Computed values

Crystal  Symmetry  Theory  Remark  top zone-centre optical mode [cm⁻¹]
BaB2GeO6  R-3  PBEsol  without LO-TO splitting  1220
Lu₃C₂  P3̄m1  PET-MAD-S 1.6 (machine-learned potential)  without LO-TO splitting  496
ScAlO₃  R3̄c  PBEsol  without LO-TO splitting  753
GeHfO3  R3m  PBEsol  without LO-TO splitting  655